Calculated properties

* Si(111), with one H on each top Si atom, band of the bend of SiH bonded to three Si (10 modes per cell) at the reacting site before the step Si-H* + SiMe3(NMe2) → Si-SiMe3* + HNMe2, 1.2 nm² cell: r²SCAN+rVV10 (remark: not checked against measurements; this method's intensities are noisy on Si and Ge, and weak ones by twofold or more) IR intensity per cell with the field normal to the surface 0.0 km/mol
* α-cristobalite SiO2(101) with 4.9 single silanols per nm², band of the Si-O stretch of O bonded to Hf and Si (one mode per cell) at the reacting site after the step O-H* + Hf(NEtMe)4 → O-Hf(NEtMe)3* + HNEtMe, 1.6 nm² cell: r²SCAN+rVV10 (remark: not checked against measurements; the product may have lower forms) IR intensity per cell with the field normal to the surface 73 km/mol
* hydroxyl-terminated α-Al2O3(0001) (15.3 μ-OH/nm²), band of the Al-O stretch of OH bonded to two Al and Hf (mixed with the skeletal bend at Al bonded to six O; the higher in wavenumber of 2 such; one mode per cell) at the reacting site after the step O-H* + O-HfCl3* → (O)2HfCl2* + HCl (earlier: HfCl4 binds at O-H and loses Cl as HCl), 1.4 nm² supercell: rev-vdW-DF2 (remark: not checked against measurements; the product may have lower forms; less sure, as it couples to atoms that were held) IR intensity per cell with the field normal to the surface 11 km/mol
* β-Si3N4(0001) (NH2: 6.0 nm⁻², NH: 6.0 nm⁻²), band of the rock of NH2 bonded to Si (one mode per cell) at the reacting site after the step N-MoCl4* + NH3 → N-MoCl3(NH2)* + HCl (earlier: MoCl5 binds at N-H and loses Cl as HCl; one surface proton had also moved), 1.5 nm² supercell: rev-vdW-DF2 (remark: not checked against measurements; the product may have lower forms; less sure, as it couples to atoms that were held) IR intensity per cell with the field normal to the surface 0.3 km/mol
* OH/H-terminated Ge(100)-(2×1) (one of each per dimer, all OH on the same side of the dimer row), band of the antisymmetric C-H stretch of CH3 bonded to C (6 modes per cell) at the reacting site after the step O-H* + Hf(NEtMe)4 → O-Hf(NEtMe)3* + HNEtMe, 1.3 nm² supercell: rev-vdW-DF2 (remark: not checked against measurements; the product may have lower forms) IR intensity per cell with the field normal to the surface 38 km/mol
* clean AlN(10-10), band of the free N-H stretch of weakly hydrogen-bonded NH2 bonded to Al and N (one mode per cell) at the reacting site after the step N2H4(g) → N2H3* + H* (at two bonded surface atoms (bare Al and bare N)), 1.2 nm² cell: DFT-PBEsol (remark: not checked against measurements; the product may have lower forms; rough, from few k-points) IR band intensity per simulation cell (sum over both field directions parallel to the surface) 7.4 km/mol
* (001)-oriented Si0.5Ge0.5 (2×1 surface, H-capped apart from the active site), band of the antisymmetric deformation of SiH3 bonded to Si (4 modes per cell) at the reacting site after the step Si2H6(g) → SiH3* + SiH3* (at the two atoms of one dimer (bare Si and bare Si)), 2.5 nm² supercell: DFT-PBEsol (remark: not checked against measurements; the product may have lower forms; rough, from few k-points) IR band intensity per simulation cell (sum over both field directions parallel to the surface) 250 km/mol
* GaAs(110), with one OH on each top Ga and one H on each top As, band of the O-H stretch of OH bonded to Ga (6 modes per cell), 1.4 nm² cell: rev-vdW-DF2 (remark: not checked against measurements) IR intensity per cell with the field normal to the surface 56 km/mol
* hydroxylated monoclinic HfO2(-111), with 2.3 terminal OH and 2.3 bridging OH per nm², band of the bend of OH bonded to two Hf (mixed with the Hf-O stretch of OH bonded to two Hf; the 2nd highest in wavenumber of 3 such; one mode per cell) at the reacting site before the step O-HfCl3* + H2O → O-HfCl2(OH)* + HCl (earlier: HfCl4 binds at O-H and loses Cl as HCl), 1.3 nm² cell: rev-vdW-DF2 (remark: not checked against measurements; less sure, as it couples to atoms that were held) IR intensity per cell with the field normal to the surface 0.2 km/mol
* bare Cu(111), band of the bend of CH bonded to two C (mixed with the skeletal bend at C bonded to two C and N; the 8th highest in wavenumber of 8 such; one mode per cell) at the reacting site after the step aniline → NHPh* + H* (aniline dissociates at a bond to H), 0.9 nm² cell: DFT-PBEsol (remark: not checked against measurements; the product may have lower forms) IR intensity per cell with the field normal to the surface 37 km/mol